Compound  Symmetry  System  Method  Smallest nearest-neighbour separation between tungsten atoms [Å]  Shortest W–Zr distance [Å]  Shortest W–N distance [Å]  Smallest nearest-neighbour separation between zirconium atoms [Å]  Shortest Zr–N distance [Å]  Smallest nearest-neighbour separation between nitrogen atoms [Å]
zirconium mononitride (ZrN)  Fm-3m, cubic  random distribution of W on the Zr sublattice, concentration 24% on the zirconium sublattice, 12.0 per 100 sites overall  PBEsol  2.69  2.88  2.09  3.04  2.15  2.81